Crystal, Symmetry, Case, Functional, Remark, Result
reaction Al(N(CH3)2)I2* → Al(N(CH3)2)I* + I* on Al/Cu-terminated θ-CuAl2(101), -, -, harmonic transition-state theory on r2SCAN+rVV10//rev-vdW-DF2, the same calculation in rev-vdW-DF2 missed its lab check on barriers, "log10 k_f(200 °C) in s⁻¹ 12.7; log10 k_f(300 °C) in s⁻¹ 12.7; log10 k_f(400 °C) in s⁻¹ 12.7; log10(k_rev/s⁻¹) at 300 °C, per site at unit coverages 11.9; log10 of the reactive uptake coefficient per gas-surface collision at T = 300 °C 0.0"
a shorted capacitor of tetragonal (P4mm) PbTiO3 (001) between Co-ended CoAl(001) electrodes, -, "16 cation planes thick, ending in TiO2 below and PbO above, CsCl-type CoAl strained to fit the film, abrupt single-domain model, at the bottom electrode", PBEsol with a finer k-mesh on r2SCAN+rVV10 geometries, "the same calculation in r2SCAN+rVV10 missed its lab check; carriers spilled into the film in r2SCAN+rVV10, so barriers and fields reflect a pinned band edge, not the interface; sensitive to spin; includes any change in the interface's bonding", change in electron barrier height on polarisation reversal (pointing away from the electrode minus towards it) 0.93 eV
pristine W(110), -, "Ru atom (bonded to 6 C, and to 4 W of the surface) of intact adsorbed Ru(EtCp)2, at a coverage of 0.88/nm²", r2SCAN ΔSCF on r2SCAN+rVV10 geometries, "its lab check passed, but had no case like this; partly dissociated, with a bond stretched by over 18%; its calibration, in a metal, may not carry over; less sure for a transition metal in a compound", Ru 3d5/2 core-level binding energy relative to E_F (calibrated against one experimental peak) 279.99 eV
amorphous In-Ga-Zn oxide (In:Ga:Zn = 1:2:1), -, "O atom (bonded to 1 In, 2 Ga and 1 Zn; 2.54 Å from the defect) at interstitial H (charge +1; as a hydroxyl; nearest metals Zn at 2.3 Å, In at 2.4 Å, Ga at 2.6 Å, In at 2.6 Å and Ga at 2.8 Å)", LAK on r2SCAN geometries, such values missed their lab check; a learned potential made the glass, ¹⁷O quadrupole coupling C_Q (eQV_zz/h) 1.96 MHz
elemental ruthenium, "P6₃/mmc, #194", "ordered alloy with rhenium at a site fraction x = 1/16 on the ruthenium sublattice, charge-neutral Ru₁₅Re cell with P6̄m2 symmetry, under [0001] uniaxial tensile stress, remaining stresses zero", PBEsol, not checked against measurements; earlier instabilities weren't tested; the pure host has one before its peak; too small to tell from the k-mesh's error, Δσ_ideal/σ_ideal(pure host) 1.4 %
gallium mononitride, -, "O substituting for N adjacent to a vacancy on the Ga sublattice, M_tot = 1 μ_B at q = +1, M_tot = 2 μ_B at q = 0", HSE06, "the spin is unsure; may be a broken-symmetry spin state; the carrier's state changes on the way, so the curve is extrapolated; the carrier changes its orbital on the way; from an extrapolated curve; such barriers missed their lab check, and real ones can be far lower", "classical electron trapping barrier from configuration-coordinate potential energy curves, defect charge +1 before capture 2.18 eV"
reaction of InCl₃ with PH₃ to form In(PH₂)Cl₂ and HCl in the gas phase, -, -, ωB97X-D3(BJ), -, length of the reacting In–Cl bond in the first reactant 2.28 Å; Mayer bond index for the In-Cl bond that reacts in the first reactant 1.06; atomic charge of In in the first reactant from Hirshfeld population analysis 0.67 e; reacting H-P bond distance in reactant 2 1.42 Å; Mayer bond order (MBO) of the reactive H–P bond in the second reactant 0.98
aqueous [FeBr(H2O)5]⁺, -, "octahedral, quintet", ωB97M-V/SMD//B3LYP-D4 with no outer waters, -, intrinsic atomic orbital partial charge on iron 1.38 e; bromine ligand partial charge from intrinsic atomic orbital analysis -0.78 e; average IAO charge per water ligand 0.08 e; most positive H atomic charge (IAO) 0.432 e; Fe spin population 3.78